Calculated properties

According to harmonic transition-state theory on rev-vdW-DF2, the surface reaction ZrF₄* + SiI₃* → ZrF₃* + SiFI₃* on an Si-terminated (021) slab of ZrSi₂ (axes c < a < b) (remark: this method missed its lab check on barriers; further bonds break past the saddle) has a lg(k_f/s⁻¹) at 200 °C, site-normalised, unit coverages of 4.1, a lg(k_f/s⁻¹) at 300 °C, site-normalised, unit coverages of 5.8, a lg(k_f/s⁻¹) at 400 °C, site-normalised, unit coverages of 6.9 and a log10 of the reverse rate constant in s⁻¹ at 300 °C, per site at unit coverages of 13.1. According to LAK + defect scattering theory, off-center Cl on the Pt site in platinum silicide [Pnma, orthorhombic] (remark: not checked against measurements; the crystal distorts easily, so it may depend on the cell; another form may be the real one) has a direction-averaged residual resistivity per atomic percent in the dilute limit of 62.1 μΩ cm per at.%. According to PBEsol (partly with r2SCAN force constants) + T-matrix and Boltzmann transport, an interstitial Al atom in InP (1 × 10²⁰ cm⁻³ defects in the +2 charge state, 1 unpaired electron each, excluding scattering by free carriers) (remark: the same calculation in r2SCAN missed its lab check on dopants that give free carriers; the defect's scattering is probably a little low; leaves out scattering by the defect's spin or reorientation) has a k_L (T = 200 K) of 32.9 W m-1 K-1, a k_L (T = 400 K) of 17.5 W m-1 K-1 and a k_L (T = 600 K) of 11.8 W m-1 K-1. According to DFT (r2SCAN), a single oxygen vacancy with an added NH unit near the amorphous SiO₂/amorphous InGaZnO₄ heterointerface (d_int = 2.2 Å (in a-InGaZnO₄, from interface #1)) (remark: one site in one model; not checked against measurements) has a free-radical NH binding energy (positive for binding), total charge +1 unchanged of 3.78 eV and a free-radical NH binding energy (positive for binding), total charge 0 unchanged of 4.79 eV. At the r2SCAN+rVV10 level, the reaction Na-O + HF → Na-F + H-O of one molecule with one Na-O bond in non-crystalline Na₂Si₂O₅ (at one 2.24 Å bond picked as typical, with the attacked Na bonded to 5 O, and the leaving O to 1 Si and 4 Na at angles of 96°, 99°, 101° and 170° to the bond) (remark: this method missed its lab check on reaction energies; a learned potential made the glass; other bonds change too; the search is unsure in glasses with a metal; the molecule falls apart with no barrier; the attacked bond doesn't fully break) shows a G(products) − G(reactants) at 25 °C with each gas at 1 bar of -0.35 eV, a G(products) − G(reactants) at 400 °C with each gas at 1 bar of 0.23 eV and a G(products) − G(reactants) at 900 °C with each gas at 1 bar of 0.98 eV. At the LAK on r2SCAN geometries level, an O atom (bonded to 2 Ga and 1 Zn at 1.86 to 2.02 Å) in amorphous 1:2:1 indium-gallium-zinc oxide (quenched sample no. 7, free of defects) (remark: such values missed their lab check; a learned potential made the glass; the sign means little, as η is near 1) shows a nuclear quadrupole coupling constant C_Q of ¹⁷O of 3.33 MHz. At the r2SCAN+rVV10 level, the band of the bend of OH bonded to Si (the highest in wavenumber of 3 such; one mode per cell) at the reacting site after the step Hf-O-H* + ZnEt2 → Hf-O-ZnEt* + C2H6 (earlier: HfCl4 binds at O-H and loses Cl as HCl, then H2O replaces the grafted group's Cl with OH, releasing HCl (three times)) on α-cristobalite SiO2(101) with 4.9 single silanols per nm² (1.6 nm² cell) (remark: such values missed their lab check in r2SCAN+rVV10; the product may have lower forms) shows a harmonic vibrational wavenumber ν̃ of 1085 cm^-1 and an ω_harm (D in place of H) of 798 cm^-1. According to r2SCAN on rescaled PBEsol geometries, a free-standing 1 nm diameter [100] nanowire of Co [Fm-3m] (26 atoms per repeat) (remark: a lower magnetic state may have been missed) has an electronic density of states at the Fermi energy, N(E_F) of 0.724 states/(eV atom). According to ωB97X-D3(BJ), the gas-phase reaction NiCl₂ + H₂O₂ → Ni(OOH)Cl + HCl has a length of the reacting Ni–Cl bond in the first reactant of 2.07 Å, a first-reactant Mayer bond order for the Ni–Cl bond that undergoes reaction of 1.15, an atomic charge of Ni in the first reactant from Hirshfeld population analysis of 0.41 e, a d(H–O) of the reacting bond in the second reactant of 0.97 Å and a BO_Mayer(H–O) of the reacting bond in reactant 2 of 0.98. According to r2SCAN ΔSCF, an O atom (of a hydroxyl; neighbours Zn at 1.98 Å (which has 4 O), Zn at 1.98 Å (4 O), Zn at 2.15 Å (5 O); H at 0.972 Å; 0.97 Å from the defect) at interstitial H (charge -1; as a hydroxyl; nearest metals Zn at 2.4 Å, Zn at 2.5 Å, Zn at 2.5 Å, Zn at 2.8 Å and Zn at 3.1 Å) in amorphous Ga-Zn oxide (Ga:Zn = 1:5) (remark: a learned potential made the glass; it may ionize in a larger cell; metals trap two of the electrons, and in HSE06 such forms are almost never as stable as charge +1; without the cell's charged background, about 0.2 eV higher per unit of positive charge) has an O 1s chemical shift in binding energy, referenced to the average of all O sites in the defect-free film of 1.13 eV. According to B3LYP-D4/C-PCM with no outer waters, aqueous [Ga(C6H4O2)3]³⁻ (octahedral, singlet, ligand bound by 6 phenolic O; ligand, in any protonation state: catecholate) has a Ga–O bond length to the phenolic donor of 2.005 Å. According to hybrid DFT (HSE06), oxygen-vacancy–fluorine complex near the interface of an amorphous La₂O₃ film on amorphous SiO₂ (d_int = 1.8 Å (in a-La₂O₃, from interface #1)) (remark: one site in one model; the defect moves or rebonds away from this site; a lower structure may be missing; includes a wider rearrangement of the stack; not checked against measurements) has a binding energy of F relative to interstitial F at 5.2 Å into the amorphous La₂O₃, positive for bound, E_F at the a-La₂O₃ midgap of 0.16 eV. According to rev-vdW-DF2, the band of the antisymmetric deformation of CH3 bonded to O (4 modes per cell) at the reacting site after the step N-H* + SiPh(OMe)3 → N-SiPh(OMe)2* + MeOH on β-Si3N4(0001) with 6.0 NH2 and 6.0 NH per nm² (1.5 nm² cell) (remark: such values missed their lab check in r2SCAN+rVV10; the product may have lower forms) has an intensity-weighted mean harmonic frequency of 1439 cm^-1. According to HSE06 ΔSCF on r2SCAN+rVV10 geometries, a Cl atom (in Cl5Si2; bonded to Si; one of 4 alike) of reacted Si2Cl6 (split into Cl5FSi2 (with F from the slab, on Hf) and Cl (on Hf)) on amorphous HfO₂ bearing 6.7 fluorine atoms per square nanometer (at a coverage of 0.84/nm²) (remark: its lab check passed, but had no case like this; one small patch, and a learned potential made the glass; the surface is metastable, as it has a lower form; other products may be lower) has a BE(Cl 2p3/2) relative to E_vac of the surface prior to adsorption (single-line experimental calibration) of 206.19 eV. According to rev-vdW-DF2, CH₃C(CH₃)CH₃* dissociation into CH₃C(CH₂)CH₃* and H* on the Si-terminated (112) surface of tetragonal WSi₂ with 7.2 preadsorbed N atoms per nm² (1.24 nm² surface supercell) (remark: this method missed its lab check on clean surfaces' barriers; the surface itself rearranges) has a forward barrier E_a,fwd, referenced to the adsorbed reactant of 1.69 eV, an E_a,rev (from separately adsorbed products) of 1.38 eV and a ΔΔE_TS (covered − clean, each vs. gas phase) of -0.08 eV. At the RPBE//r2SCAN+rVV10 level, the reaction O-Zr(NEt2)3* + H2O → O-Zr(NEt2)2(OH)* + HNEt2 (co-reactant's ligand exchange; following O-H* + Zr(NEt2)4 → O-Zr(NEt2)3* + HNEt2; the grafted Zr is bonded to two O of the surface) on hydroxylated monoclinic ZrO2(-111), with 4.5 bridging OH per nm² (1.33 nm² cell) (remark: r2SCAN+rVV10 missed its lab check on barriers; the barrier may be largely the molecule's release from another site) shows an energy barrier relative to the adsorbed reactants of 1.11 eV and an E_TS relative to the separated reactants of 0.58 eV. At the PBEsol ΔSCF on r2SCAN+rVV10 geometries level, an O atom (in C4H10AlO; bonded to C and Al, and to Ga of the surface) of reacted AlMe2(OiPr) (split into C4H10AlO (on Ga and O) and CH3 (on Ga)) on clean β-Ga₂O₃(010) surface (at a coverage of 0.73/nm²) (remark: its lab check passed, but had no case like this; the surface is metastable, as it has a lower form; other products may be lower) shows a BE(O 1s) relative to E_vac of the surface prior to adsorption (single-line experimental calibration) of 537.46 eV and an O 1s binding energy shift relative to the substrate peak of 1.04 eV. At the LAK on r2SCAN geometries level, an O atom (bonded to 2 In and 1 Zn; 3.90 Å from the defect) at an O vacancy (charge 0; the missing O was bonded to 4 In; nearest metals In at 1.8 Å, In at 1.9 Å, In at 1.9 Å, In at 3.6 Å and In at 3.7 Å) in amorphous 5:1:3 indium-gallium-zinc oxide (remark: such values missed their lab check; a learned potential made the glass) shows a nuclear quadrupole coupling constant C_Q of ¹⁷O of 3.54 MHz. According to DFT (r2SCAN), GeTe [R3m] (polar rhombohedral structure, in compression along [2-1-10], other stresses relaxed) (remark: not checked against measurements; in r2SCAN an instability sets in before the peak) has a theoretical compressive strength at the first true-stress peak of 16.4 GPa, a nominal compressive strain at the stress maximum of 19 % and a σ_ideal/E of 0.253. At the RPBE on r2SCAN+rVV10 geometries level, one Pt atom on free-standing monolayer 1H-MoS₂ with one S vacancy in the top face, under 6% biaxial tensile strain (remark: the same calculation in r2SCAN+rVV10 missed its lab check) shows a ΔE at the most stable site, relative to an adatom on the defect-free sheet of -2.85 eV and an energy difference between the penetration transition state and an adatom on the pristine sheet, positive if the transition state is higher of -0.35 eV. At the DFT (PBEsol) level, an interstitial Mn atom in zinc-blende SiC (defect charge of +1) shows a manganese–silicon distance for the 4 closest silicon neighbors of 2.08 Å, a radial force constant k_r between Mn and each of its 4 nearest Si neighbours of 15.6 eV/Å², a manganese–carbon distance for the 6 closest carbon neighbors of 2.17 Å and a radial force constant k_r between Mn and each of its 6 nearest C neighbours of 5.4 eV/Å². At the BEEF-vdW on rev-vdW-DF2 geometries level, an ordered monolayer of the amine C18H39N (R-NH2 → RNH2*, R = octadecyl) on unfunctionalized RuAl(110) (2-molecule cell, 5.32 molecules/nm²) (remark: this kind of calculation missed its lab check; r2SCAN+rVV10's magnetism here may be an artefact; such changes were mostly too negative; its size may be too small, as electrons may leak into the layer) shows a ΔWF upon coating of -3.05 eV. At the DD-PBE0 on HSE06 geometries level, O on the N site paired with Si on the Al site in AlN (charge -1, spin 1/2, about Cs symmetry, nucleus: Al with 4 N at 1.88 to 1.90 Å, 3.26 Å from the atom with the most spin, mean of 2 alike) shows an e²qQ/h of ²⁷Al of 2.22 MHz and a spin-up minus spin-down electron count in the atom's Voronoi cell of 0.011 electrons. According to optB88-vdW//rev-vdW-DF2, scission of surface-bound SiH₃SiH into surface-bound SiH₃ and SiH on the Co/Si termination of CoSi₂(110) (remark: the same calculation in rev-vdW-DF2 missed its lab check; the barrier may be far too high, as the path may not begin at the reactant's lowest pose) has a forward barrier E_a,fwd, referenced to the adsorbed reactant of 0.93 eV. At the CCSD(T)//ωB97X-D3(BJ) level, the gas-phase reaction MoHCl₃ + H₂ → MoH₂Cl₂ + HCl (remark: the same calculation in ωB97M-V missed its lab check on activation energies; the saddle lies below the separated products; its basis overbinds saddles with such heavy atoms, so the barrier is probably too low) shows a ΔH‡(298 K) relative to separated reactants on the triplet surface of 130.7 kJ mol⁻¹. According to hybrid DFT (HSE06), Pt on Li's site in ferroelectric LiTaO3 [R3c] (remark: spin-orbit coupling matters here, and is left out; less sure for a partly filled d or f shell; the host's gap is unsure) has a (3+/+) level relative to the valence band maximum of 3.24 eV, a (3+/+) level's depth below the conduction band minimum of 2.18 eV, a (+/-) level relative to the valence band maximum of 3.54 eV and a (+/-) level's depth below the conduction band minimum of 1.89 eV. At the DD-RSH-CAM level, Li on Ge's site in Ge4SeS3 [P-1] (an ordered alloy, on the 2i site with 3 S neighbours at a mean 2.44 Å) shows a nearest-neighbour distance d_NN of Li (neighbour: S), charge -1 of 2.40 Å and an off-center distance of the Li dopant, charge state -1 of 0.30 Å. At the r2SCAN+rVV10 level, the etch step (*Si)2(*SiCl)CCl → the surface without it + CCl2(g) (CCl2 leaving, with its neighbour's Cl; C in place of the reacting Si atom) on Si(100)-(2×1), with one Cl on each dimer atom (1.18 nm² cell) (remark: for the first to leave a perfect terrace; other bonds change too) shows a zero-point correction to the reaction energy to the separated products of -0.15 eV. According to PBE0-D3(BJ)/SMD//B3LYP-D4, the aqueous cleavage of the Si-C bond of Si(OH)3-C6H5 (a cluster model of a low-k film, as made or after a plasma) by water (3 further explicit waters, in pure water, direct path with no adduct) (remark: this method missed its lab check) has a Gibbs energy of activation at 25 °C taken as the largest increase from the reactants or any preceding minimum of 160.0 kJ mol⁻¹ and a common logarithm of the transition-state theory (TST) rate per bond per second in pure water at 25 °C of -15.2. At the r2SCAN+rVV10 level, O-deficient antipolar orthorhombic (Pbca) HfO₂ with 3.12% of the O sites vacant, uncompensated (epitaxially constrained to the polar phase's +2% biaxially strained (001) plane, in its own most stable orientation, Hf₃₂O₆₂ cell) shows an ECN(Hf) of 6.6, a mean Hf bond length of 2.144 Å, an ECN(O) of 3.4 and a mean O bond length of 2.143 Å. At the hybrid DFT (HSE06) level, Ta on Hf's site next to a vacancy of Zr in HfZrO4 [Pc] (an ordered alloy, in its lowest form at each charge) (remark: its two charges lie on unlike sites or axes; not checked against measurements) shows a thermodynamic transition level ε(-1/-3) relative to the valence band maximum at a hydrostatic volumetric strain of -1.5% of 1.871 eV, a thermodynamic transition level ε(-1/-3) relative to the valence band maximum at a hydrostatic volumetric strain of +1.5% of 1.773 eV, a (-1/-3) charge transition level above the VBM at -2% biaxial strain in the (001) plane of 1.972 eV, a (-1/-3) charge transition level above the VBM at +2% biaxial strain in the (001) plane of 1.665 eV, a (-1/-3) charge transition level above the VBM at -1% strain under uniaxial stress along [100] of 1.835 eV and a (-1/-3) charge transition level above the VBM at +1% strain under uniaxial stress along [100] of 1.803 eV. At the rev-vdW-DF2 level, an ordered monolayer of the phosphonic acid C4H11O3P (R-PO(OH)2 → RPO3H* + H*, R = butyl, H* on a surface anion) on bare tetragonal SrTiO3(001), TiO2-ended (4.95 molecules per nm², 3 per cell) (remark: not checked against measurements; a proton has passed between the heads, so the equation gives their average form) shows a SAM formation energy per molecule vs the unfunctionalized surface and gas-phase precursor (negative if exothermic) of -2.68 eV and a ΔE_rxn per unit area (vs uncoated surface + gas, negative if exothermic) of -13.3 eV/nm².